Crystal; Case; Method; Remark; Largest free energy barrier at 25 °C measured from the reactants or any preceding minimum [kJ/mol]; Decadic logarithm of the Eyring–Polanyi rate per bond in s⁻¹ at 25 °C with etchant at 1 mol dm⁻³
aqueous cleavage of the Si-N bond of SiCl(OH)2-NHSiH3 (a cluster model of nitride with leftover Cl) by OH⁻; 3 additional explicit H₂O, etchant at 1 mol L⁻¹, associative reaction path; r2SCAN-D4/SMD//B3LYP-D4; "this method missed its lab check; a lower path may exist; ωB97M-V's Si-N barriers are far below those from measured etch rates"; 62.5; 1.8
aqueous Ge-Sn scission with OH⁻ as the etching species (GeH₃-SnH₃ cluster for GeSn); 3 more waters included explicitly, 1 mol dm⁻³ etchant, proceeds directly with no adduct; DLPNO-CCSD(T)/CBS//B3LYP-D4 plus ωB97M-V/SMD solvation; this method missed its lab check; 108.2; -6.2